According to PBEsol, tetragonal NiRu₂Hf₃ [I4/mmm] (I4/mmm ordering, 67% unlike pairs) has an electronic DOS in a window of about ±0.4 eV centered on the Fermi energy of 0.642 states/eV per atom, a G_Hill of 71.45 GPa, a VRH-averaged elastic modulus E of 190.9 GPa, a highest Γ-point phonon frequency of the simulation cell of 205.0 cm^-1, a ΔE vs. P4/mmm order of 15.15 meV per atom and a νH of 0.336.
According to HSE06, AuInGeSe2S2 [C2] (+0.8% uniaxial strain along [100]) has a cell length a of 7.961 angstrom, a lattice constant b of 10.85 angstrom, a c lattice constant of 5.614 angstrom, a density of 5.773 g/cm^3, an average nearest-neighbor distance of 2.355 angstrom and a shortest bond length from Ge to its first coordination sphere of 2.239 angstrom.
According to HSEsol, rhombohedral ZrNa₂SeO₆ [R3̄] (lattice parameters set to Na₂ZrTeO₆ values) has a calculated direct gap Eg,dir of 2.711 eV.
At the PET-MAD-S 1.6 (machine-learned potential) level, rhombohedral NbTi₂Hf₂N₅ [R3̄m] (ε_biax = +1.2% in the (0001) plane) shows a V/N of 10.8 Å3/atom.
At the r2SCAN level, rhombohedral Si₅CSn₄ [R3m] (at a pressure of 1.5 GPa) shows an electronic DOS in a window of about ±0.2 eV centered on the Fermi energy of 0.059 states/eV per atom.
According to HSE06, trigonal Bi₂AcLi₂Ag [P3̄m1] (remark: doubtful: it includes the strain energy of another functional's geometry) has an enthalpy of formation of -0.71 eV atom⁻¹.
According to r2SCAN, orthorhombic GeBi₂S₂Te₂ [Pmm2] has a maximum first-shell S–neighbour separation r_max of 3.097 angstrom.
At the PET-OMat-S (machine-learned potential) level, monoclinic Ga₂Sn₄S [C2/m] shows a min. optical phonon freq. at Γ (imag. as negative) of 35.45 cm^-1.